Computed values

Ba3MgO in Pm-3m was studied in SevenNet-0 (machine-learned potential), where its formation energy from the elements equals -1.07 eV per atom. GePtO4 in I41md was studied in MS-B86bl, where its formation energy from the elements equals -0.93 eV per atom. hexagonal SnZnZr in P6₃/mmc, #194 was studied in MACE-MPA-0 (machine-learned potential) (remark: doubtful: it relaxed to a cell whose proportions differ from the given one's by over 8%), where its formation energy from the elements equals -0.27 eV per atom. AlB2P2As in I-4m2 was studied in SevenNet-l3i5 (machine-learned potential), where its formation energy from the elements equals -0.28 eV per atom. cubic AuIn₂Pd in Fm-3m, #225 was studied in BEEF-vdW, where its formation energy from the elements equals -0.26 eV per atom. Within PET-OMat-S (machine-learned potential), hexagonal CdMgSSe in P6₃mc, #186 is found to have a formation energy from the elements of -0.98 eV per atom. tetragonal BeCs₂O₂ in I4/mmm, #139 was studied in HSE06, where its formation energy from the elements equals -1.74 eV per atom. Al2NP in P3m1 was studied in PBEsol, where its formation energy from the elements equals -0.71 eV per atom. trigonal Cd₂Pb₄SeTe₅ in P3m1, #156 was studied in PBEsol, where its formation energy from the elements equals -0.35 eV per atom. Within PET-MAD-S 1.6 (machine-learned potential), hexagonal CuSc₃Si₂Y₃ in P-62m, #189 is found to have a formation energy from the elements of -0.53 eV per atom. Within PBEsol, tetragonal IrV₈ in I4/mmm, #139 is found to have a formation energy from the elements of -0.23 eV per atom. rhombohedral tin sesquioxide (Sn₂O₃) in R-3, #148 was studied in rVV10, where its formation energy from the elements equals -1.60 eV per atom. tetragonal InSc₈ in I4/mmm, #139 was studied in PBEsol, where its formation energy from the elements equals -0.10 eV per atom. Within vdW-DF2, tetragonal AlGaGe₂Ta₈ in P422, #89 is found to have a formation energy from the elements of -0.10 eV per atom. Within MS-PBEl, hexagonal C₂PSiZr₄ in P-6m2, #187 is found to have a formation energy from the elements of -0.97 eV per atom. monoclinic HLaSeTe in Pm, #6 was studied in RPA@r2SCAN (remark: doubtful: it includes the strain energy of another functional's geometry), where its formation energy from the elements equals -1.14 eV per atom.